First-principles data

| compound | space group | case | experiment | method | remark | surface energy per unit area [J m⁻²] |
|---|---|---|---|---|---|---|
| Li5IrPd4In6 | F-43m | (331) surface | - | r2SCAN+rVV10 | - | 1.09 |
| Ru2TaIn | No. 225 | (110)-oriented surface | - | r2SCAN meta-GGA | - | 2.33 |
| LiLu2CuSe4 | P21/c | (011) surface | - | r2SCAN meta-GGA | - | 0.38 |
| ramsdellite titanium dioxide | No. 62 | (001)-oriented surface | TiO2 (rutile, P42/mnm): mean surface energy = 2.2 J/m² (anhydrous surface) | r2SCAN meta-GGA | - | 0.59 |
| Be3TaN3 | No. 187 | (0001)-oriented surface | - | r2SCAN meta-GGA | may be polar | 2.30 |
| HfSe3 (hafnium triselenide) | No. 11 | (102)-oriented surface | - | r2SCAN+rVV10 | - | 0.31 |
| CuHgCdTe3 | No. 12 | (11-8)-oriented surface | - | r2SCAN+rVV10 | - | 0.25 |
| SrAl2ThO6 | P4/mmm | (001) surface | - | r2SCAN meta-GGA | - | 1.37 |
| LiTiPd2 | No. 225 | (110)-oriented surface | - | r2SCAN meta-GGA | - | 1.38 |
| ordered Ba1.5Sr0.5Ge | No. 11 | (011)-oriented surface | - | DFT (PBEsol) | - | 0.54 |
| AgSO3 (silver dithionate) | No. 150 | (10-11)-oriented surface | - | r2SCAN+rVV10 | may be polar | 0.41 |
| Pt3InGe5 | No. 44 | (031)-oriented surface | - | r2SCAN meta-GGA | - | 0.69 |
| La3ScSe | No. 129 | (001)-oriented surface | - | r2SCAN+rVV10 | - | 0.66 |
| MgInO(BO3) warwickite | - | (110)-oriented surface | - | r2SCAN+rVV10 | - | 1.15 |
| Na3SeS2 | No. 189 | (11-20)-oriented surface | - | r2SCAN+rVV10 | - | 0.40 |
| monoclinic Sr2CdWO6 | - | (101)-oriented surface | - | r2SCAN+rVV10 | perhaps lowered by a distortion | 1.32 |
| Ta3GaSi5 | No. 5 | (11-1)-oriented surface | - | r2SCAN meta-GGA | - | 2.01 |
| Cu5S3 | C2/m | (20-1) surface | - | DFT (PBEsol) | - | 0.25 |
| Ta4FeSiB2 | I4/mcm | (102) surface | - | r2SCAN meta-GGA | - | 3.14 |
| Ba3SrIn4O10 | No. 131 | (100)-oriented surface | - | r2SCAN meta-GGA | - | 1.04 |
| BS | R3m | (11-20) surface | - | r2SCAN+rVV10 | - | 1.41 |
| Lu3Bi13O24 | No. 146 | (10-11)-oriented surface | - | r2SCAN meta-GGA | - | 0.45 |
| Ba2BeIn2Se6 | Cc | (101) surface | - | r2SCAN+rVV10 | - | 0.43 |
| Cu(NO3)2 (copper nitrate) | No. 148 | (10-10)-oriented surface | - | r2SCAN+U+rVV10 | may be polar | 0.37 |